Simulation summary

- scandium orthoaluminate (ScAlO₃) (Pnma): r²SCAN enthalpy of formation -3.56 eV atom⁻¹
- NaSr7Cu4(AsO4)7(SO4) (Pm): r2SCAN+U enthalpy of formation -2.07 eV atom⁻¹